Calculated properties

Q: What does DD-PBE0 on HSE06 geometries give for Sn on Si's site next to interstitial F in diamond cubic Si [Fd-3m] (charge 0, spin 1/2, about Cs symmetry, nucleus: Si with 4 Si at 2.33 to 2.37 Å, 3.22 Å from the atom with the most spin, mean of 2 alike) (remark: this charge is never the stable one; probably depends on the cell's size)?
A: The atomic spin population (Voronoi partitioning) is 0.020 electrons.

Task: estimate the DD-PBE0 on HSE06 geometries result for a pair made of interstitial H and C at the O position in m-HfO₂ (charge 0, spin 1/2, on the O site with 3 Hf at a mean 2.08 Å, about C1 symmetry, nucleus: Hf with 6 O at 2.03 to 2.27 Å and 1 C at 2.30 Å, 2.3 Å from the atom with the most spin) (remark: this charge is never the stable one).
Answer: atomic spin population (Voronoi partitioning) 0.042 electrons

Q: What does r²SCAN on HSE06 geometries give for interstitial Ti in 4H-SiC [P6₃mc] (4H polytype, charge +1, spin 3/2, about C3v symmetry, nucleus: Si with 4 C at 1.79 to 1.98 Å and 1 Ti at 2.22 Å, 2.22 Å from the atom with the most spin, mean of 3 alike)?
A: The atomic spin population (Voronoi partitioning) is 0.084 electrons.